RbSrBi6 (No. 225) | r2SCAN+rVV10 | E_f: -0.30 eV atom⁻¹
Mn4NH3 (No. 221) | DFT-r2SCAN | E_f: -0.17 eV atom⁻¹
ZrNb4N6 (No. 182), spin-paired calculation | DFT-r2SCAN | E_f: -1.45 eV atom⁻¹
Mn10C2N3 (No. 109) | r2SCAN+rVV10 | E_f: -0.30 eV atom⁻¹
Nd2Zr3N3 (C2/m) | DFT-r2SCAN | E_f: -1.36 eV atom⁻¹
W4Zn3 (No. 12) | DFT-r2SCAN | E_f: 0.03 eV atom⁻¹
Ni5S8 (R-3m) | r2SCAN+rVV10 | E_f: -0.32 eV atom⁻¹
CoRh3Zn4 (No. 229) | DFT-r2SCAN | E_f: -0.34 eV atom⁻¹
CuMgCdInSe4 (I-4) | r2SCAN+rVV10 | E_f: -0.80 eV atom⁻¹
Ta3B (No. 59) | DFT-r2SCAN | E_f: -0.44 eV atom⁻¹
Rh2FeAl (No. 123) | DFT-r2SCAN | E_f: -0.71 eV atom⁻¹
Mg2MoO5 (C2/c) | DFT-r2SCAN | E_f: -2.57 eV atom⁻¹